First-principles data

[r²SCAN] P7 Rh12 Y2 (space group P-3, No. 147): interband ε2 (0.5 eV) = 43, interband ε2 (0.75 eV) = 31, interband ε2 (1 eV) = 27, interband ε2 (1.25 eV) = 23, interband ε2 (1.5 eV) = 21, interband ε2 (2 eV) = 21
[r²SCAN] Li1 Mn1 S2 (space group Pnnm, No. 58): theoretical band gap = 1.1 eV
[r²SCAN] ordered IrIn0.2Al0.8 (space group P4/mmm, No. 123) (remark: metallic, and in good metals electrons carry most of the heat): electronic thermal conductivity by Wiedemann Franz at 300 K = 100 W/(m K), bulk over shear modulus = 2.09, longitudinal sound speed = 5.24 km/s, transverse sound speed = 2.83 km/s, mean sound speed = 3.16 km/s, Debye temperature = 390 K, minimum lattice thermal conductivity = 1.0 W/(m K)
[r2SCAN+rVV10] Cs1 Na1 Pb1 S2 (space group C2/m, No. 12): theoretical band gap = 2.0 eV
[r²SCAN] Al3 Au1 Si2 Zr3 (space group P-62m, No. 189): interband ε2 (3 eV) = 18, interband ε2 (5 eV) = 12
[r²SCAN] Ir3 Nb2 Ni3 (space group Pmmm, No. 47), 193Ir Mössbauer resonance: mean isomer shift against Ir metal = 0.92 mm/s
[r2SCAN shifted to the HSE06 gap] Ba3 Li2 Si2 (space group Pbcm, No. 57): refractive index at 589 nm (along a) = 4.13, refractive index at 589 nm (along b) = 3.77, refractive index at 589 nm (along c) = 3.76
[r²SCAN] Ca2 Ga3 Ge1 Pt2 (space group Cm, No. 8): interband ε2 (3 eV) = 11, interband ε2 (5 eV) = 7.8